Calculated properties

Task: estimate the LAK on r2SCAN geometries result for a Zn atom (bonded to 4 O; 3.70 Å from the defect) at interstitial H (charge +1; as a hydroxyl; nearest metals Zn at 2.3 Å, Zn at 2.3 Å, Ga at 2.4 Å, Zn at 2.5 Å and Ga at 3.0 Å) in amorphous gallium zinc oxide with an atomic Ga:Zn ratio of 1:1 (remark: such values missed their lab check; a learned potential made the glass).
Answer: ⁶⁷Zn C_Q 22.9 MHz

Task: estimate the HSE06 on r2SCAN+rVV10 geometries result for sub-stoichiometric tetragonal Hf0.5Zr0.5O2 (P42/nmc) with 3.12% uncompensated vacancies on O sites (on a (001) polar-phase template at -2% epitaxial strain, in its own energetically favored orientation, one Hf16Zr16O62 quasirandom configuration) (remark: the same calculation in r2SCAN+rVV10 missed its lab check).
Answer: energy difference from the polar Pca2_1 film, E − E_film(Pca2_1) 31.2 meV per formula unit

Task: estimate the RPBE on rescaled rev-vdW-DF2 geometries result for penetration of atomic nitrogen into the scandium-terminated (010) surface of ScSi (axes c < a < b, 1.7 N atoms/nm², from its most stable site up to 2.15 Å deep to that 2.15 to 4.3 Å deep) (remark: not checked against measurements; not the effective barrier, as the route passes a lower minimum that would trap the atom).
Answer: energy of the saddle point relative to the starting site, without zero-point energy 0.45 eV

Task: estimate the r2SCAN-D4//ωB97X-D3(BJ) result for the gas-phase ligand exchange Ir(acac)(cod) + Al(CH3)3 → Ir(CH3)(cod) + Al(acac)(CH3)2 (acac: acetylacetonate, cod: 1,5-cyclooctadiene) (remark: not checked against measurements; a lower saddle may exist).
Answer: enthalpy of the singlet transition state for step 1 of 2 relative to the separated reactants at 298 K -50.5 kJ/mol

Task: estimate the HSE06 hybrid DFT result for the Mg–Zr complex (Mg_Al–Zr_Al) in wurtzite AlN (charge -1, spin 1/2, about Cs symmetry, nucleus: N with 3 Al at 1.84 to 1.88 Å and 1 Zr at 2.13 Å, 2.13 Å from the atom with the most spin, mean of 2 alike).
Answer: ¹⁴N principal hyperfine coupling constant (smallest in magnitude) 2.32 MHz, ¹⁴N A-tensor eigenvalue of intermediate magnitude -2.47 MHz, A(¹⁴N) principal value (largest in magnitude) -3.04 MHz and part of the ¹⁴N hyperfine constant a_iso due to core-electron spin polarization -0.76 MHz

Q: What does r2SCAN meta-GGA give for Mg+W co-substituted AlN in the zinc blende structure (cation site fractions: Mg 6.25%, W 2.08%) (fully relaxed, single Al44Mg3WN48 SQS) (remark: not checked against measurements)?
A: The energy relative to the wurtzite-type (B4) structure is 40.5 meV per formula unit.

Task: estimate the r2SCAN+rVV10 on r2SCAN geometries result for interstitially incorporated Ta in amorphous Si2N2O (q = +1, E_F = E_g/2 above the VBM, average of the lowest-energy sites of all cells) (remark: not checked against measurements; a learned potential made the glass; the guest binds to a flaw of the glass in some cells; the glass settled further in some cells).
Answer: solution energy relative to bulk Ta 1.68 eV and solution energy (atomic Ta reference) -6.62 eV

Q: What does BEEF-vdW on rev-vdW-DF2 geometries give for an ordered monolayer of the amine C10H6F17N (R-NH2 → RNH2*, R = 1H,1H,2H,2H-perfluorodecyl) on bare Al(111) (3.63 molecules per nm², 1 per cell) (remark: this kind of calculation missed its lab check; such changes were mostly too negative; a thicker slab binds a little more weakly)?
A: The coating-induced work function change is -1.24 eV.